Simulation summary

amorphous Ga-Zn oxide (Ga:Zn = 5:1), O atom (bonded to 3 Ga; 3.09 Å from the defect) at an O vacancy (charge 0; the missing O was bonded to 3 Ga; nearest metals Ga at 1.5 Å, Ga at 1.7 Å, Ga at 2.9 Å, Ga at 3.0 Å and Zn at 3.5 Å); HSE06 on r2SCAN geometries (remark: such values missed their lab check; a learned potential made the glass); quadrupole coupling C_Q of ¹⁷O 4.99 MHz
amorphous In-Ga oxide (In:Ga = 1:5), O atom (bonded to 3 Ga; 3.18 Å from the defect) at interstitial H (charge -1; as H on metal; nearest metals Ga at 1.5 Å, Ga at 3.0 Å, Ga at 3.0 Å, Ga at 3.2 Å and Ga at 3.3 Å); r2SCAN (remark: such values missed their lab check; a learned potential made the glass; usually not the lowest form at this charge); quadrupole coupling C_Q of ¹⁷O 4.86 MHz; field-gradient asymmetry η 0.05
amorphous InZnO_x (In/Zn = 2/1), O atom (bonded to 3 In; 2.78 Å from the defect) at an O vacancy holding one H (charge +1; as H on metal; the missing O was bonded to 3 In and 1 Zn; nearest metals In at 1.9 Å, In at 2.3 Å, In at 2.3 Å, Zn at 2.7 Å and In at 3.3 Å); HSE06 on r2SCAN geometries (remark: such values missed their lab check; a learned potential made the glass); quadrupole coupling C_Q of ¹⁷O 5.53 MHz
amorphous In-Ga oxide (In:Ga = 1:2), O atom (bonded to 3 Ga; 2.69 Å from the defect) at an O vacancy holding one H (charge +1; as H on metal; the missing O was bonded to 2 Ga; nearest metals Ga at 1.8 Å, Ga at 2.0 Å, Ga at 2.7 Å, In at 3.3 Å and In at 3.6 Å); r2SCAN (remark: such values missed their lab check; a learned potential made the glass); quadrupole coupling C_Q of ¹⁷O 5.92 MHz; field-gradient asymmetry η 0.62
amorphous mixed oxide of indium, gallium and zinc in the atomic proportions 2:1:3, O atom (bonded to 3 In; to 3 In and 1 Zn without the defect; 2.41 Å from the defect) at an O vacancy with one H 3.6 Å away (charge -1; as H on metal; the missing O was bonded to 1 In, 2 Ga and 1 Zn; the metals nearest to the vacant site are Ga at 1.3 Å, In at 1.7 Å, Zn at 2.7 Å, Ga at 3.1 Å and Zn at 3.3 Å); HSE06 on r2SCAN geometries (remark: such values missed their lab check; a learned potential made the glass; metals trap two of the electrons, and in HSE06 such forms are almost never as stable as charge +1; the sign means little, as η is near 1); quadrupole coupling C_Q of ¹⁷O 4.19 MHz
amorphous InZnO_x (In/Zn = 1/1), O atom (bonded to 4 Zn; 3.51 Å from the defect) at an O vacancy with one H 2.0 Å away (charge -1; as H on metal; the missing O was bonded to 1 In and 3 Zn; the metals nearest to the vacant site are In at 1.6 Å, Zn at 1.9 Å, Zn at 2.1 Å, Zn at 2.6 Å and Zn at 3.3 Å); HSE06 on r2SCAN geometries (remark: such values missed their lab check; a learned potential made the glass; it may ionize in a larger cell; metals trap two of the electrons, and in HSE06 such forms are almost never as stable as charge +1); quadrupole coupling C_Q of ¹⁷O 2.51 MHz
amorphous mixed oxide of indium, gallium and zinc in the atomic proportions 1:4:1, O atom (bonded to 1 In, 1 Ga and 1 Zn; 2.82 Å from the defect) at an O vacancy holding one H (charge +1; as H on metal; the missing O was bonded to 3 Ga; nearest metals Ga at 1.8 Å, Ga at 2.0 Å, Ga at 2.5 Å, Ga at 3.4 Å and In at 3.6 Å); HSE06 on r2SCAN geometries (remark: such values missed their lab check; a learned potential made the glass); quadrupole coupling C_Q of ¹⁷O 5.84 MHz
amorphous InGaO_x (In/Ga = 2/1), O atom (bonded to 3 In and 1 Ga; 2.59 Å from the defect) at an O vacancy (charge 0; the missing O was bonded to 2 In and 2 Ga; nearest metals In at 1.8 Å, Ga at 1.8 Å, In at 2.1 Å, Ga at 2.3 Å and Ga at 3.7 Å); r2SCAN (remark: such values missed their lab check; a learned potential made the glass); quadrupole coupling C_Q of ¹⁷O 4.07 MHz; field-gradient asymmetry η 0.69